{"formula": "ordered Hf0.5Ti0.5NbCN", "sg": "P3m1, no. 156", "case": "superlattice, 1/1 stacking", "xc": "LDA", "cell volume per atom [Å^3/atom]": 11}